First-principles data

ωB97M-V/SMD//B3LYP-D4 run on the aqueous cleavage of the Ga-P bond of Ga(OH)2(H2O)-PH2 (a cluster model of GaP) by water (helped by NH3), 3 further explicit waters, etchant at 1 mol/L, hydrolysis (remark: this method missed its lab check; the change with temperature is unreliable; the metal has fewer neighbors than in many solids, so may react far more easily than its film; the metal may hold too few waters; ωB97M-V's barriers on metals are below measured ones) finished: ΔG‡ at 80 °C (maximum rise in G from the reactants or any prior minimum) = 79.1 kJ mol⁻¹, log10 of the Eyring rate constant per bond (s⁻¹) at 80 °C and 1 M etchant = 1.2
ωB97M-V/SMD//B3LYP-D4 run on aqueous cleavage of the Si-O bond of Si(OH)3-OB(OH)3⁻ (a cluster model of borosilicate glass) by water, 3 further explicit waters, in pure water, associative path (remark: this method missed its lab check; the change with temperature is unreliable) finished: ΔG‡ at 80 °C (maximum rise in G from the reactants or any prior minimum) = 114.6 kJ mol⁻¹, base-10 logarithm of the per-bond Eyring rate (s⁻¹) in neat water at 80 °C = -4.1, ΔG‡ at 160 °C (maximum rise in G from the reactants or any prior minimum) = 132.1 kJ mol⁻¹, base-10 logarithm of the per-bond Eyring rate (s⁻¹) in neat water at 160 °C = -3.0
ωB97M-V/SMD//B3LYP-D4 run on Si-Si bond hydrolysis (Si cluster model: SiH2(SiH3)-SiH3, assisting ion: F⁻, solvent: water), 3 further explicit waters, etchant at 1 mol/L, direct path with no adduct (remark: this method missed its lab check; the change with temperature is unreliable; rough, as its top isn't a saddle) finished: ΔG‡ at 80 °C (maximum rise in G from the reactants or any prior minimum) = 119.0 kJ mol⁻¹, log10 of the Eyring rate constant per bond (s⁻¹) at 80 °C and 1 M etchant = -4.7
ωB97M-V/SMD//B3LYP-D4 run on aqueous reaction Zn(OH)(H2O)2-OZn(OH)(H2O)2 + H3PO4 (Zn-O scission, cluster model of In, Ga, Zn or Sn oxide, e.g. IGZO, ITO), 3 further explicit waters, etchant at 1 mol/L, a path on which the metal first binds the new group (remark: this method missed its lab check; the change with temperature is unreliable; the metal has fewer neighbors than in many solids, so may react far more easily than its film; the metal may hold too few waters; ωB97M-V's barriers on metals are below measured ones; forms with a further bridge, which can be much lower, were left out) finished: ΔG‡ at 80 °C (maximum rise in G from the reactants or any prior minimum) = 31.9 kJ mol⁻¹, log10 of the Eyring rate constant per bond (s⁻¹) at 80 °C and 1 M etchant = 8.2, ΔG‡ at 160 °C (maximum rise in G from the reactants or any prior minimum) = 32.7 kJ mol⁻¹, log10 of the Eyring rate constant per bond (s⁻¹) at 160 °C and 1 M etchant = 9.0
ωB97M-V/SMD//B3LYP-D4 run on peracetic acid-mediated oxidation of the Si–H bond of Si(GeH3)(SiH3)(OH)-H (a molecular model of SiGe) in water, 3 further explicit waters, etchant at 1 mol/L, multistep oxidation (remark: this method missed its lab check; the change with temperature is unreliable) finished: ΔG‡ at 80 °C (maximum rise in G from the reactants or any prior minimum) = 112.2 kJ mol⁻¹, log10 of the Eyring rate constant per bond (s⁻¹) at 80 °C and 1 M etchant = -3.7
ωB97M-V/SMD//B3LYP-D4 run on the aqueous cleavage of the Si-Si bond of SiH-Si under the dimer of a nine-atom cage cut from Si(100) and capped with H (a cluster model of silicon) by water, 3 further explicit waters, in pure water, direct path with no adduct (remark: this method missed its lab check; the change with temperature is unreliable) finished: ΔG‡ at 80 °C (maximum rise in G from the reactants or any prior minimum) = 138.2 kJ mol⁻¹, base-10 logarithm of the per-bond Eyring rate (s⁻¹) in neat water at 80 °C = -7.6, ΔG‡ at 160 °C (maximum rise in G from the reactants or any prior minimum) = 152.2 kJ mol⁻¹, base-10 logarithm of the per-bond Eyring rate (s⁻¹) in neat water at 160 °C = -5.4
ωB97M-V/SMD//B3LYP-D4 run on the aqueous cleavage of the Ge-Si bond of Ge(SiH3)(OH)2-SiH3 (a cluster model of SiGe) by OH⁻ with N(CH3)4⁺, 3 further explicit waters, etchant at 1 mol/L, its parts already together, associative path (remark: this method missed its lab check; the change with temperature is unreliable; ωB97M-V's barriers for Ge and SiGe are far above those from measured etch rates) finished: ΔG‡ at 80 °C (maximum rise in G from the reactants or any prior minimum) = 78.5 kJ mol⁻¹, decadic logarithm of the Eyring–Polanyi rate per bond in s⁻¹ at 80 °C with the pre-formed etchant complex at 1 mol dm⁻³ = 1.3
ωB97M-V/SMD//B3LYP-D4 run on reaction of aqueous OH⁻ with SiH(SiH3)2-Br (a cluster model of Si after halogen etching) that breaks the Si-Br bond, 3 further explicit waters, etchant at 1 mol/L, direct path with no adduct (remark: this method missed its lab check; the change with temperature is unreliable; rough, as its top isn't a saddle) finished: ΔG‡ at 80 °C (maximum rise in G from the reactants or any prior minimum) = 44.4 kJ mol⁻¹, log10 of the Eyring rate constant per bond (s⁻¹) at 80 °C and 1 M etchant = 6.3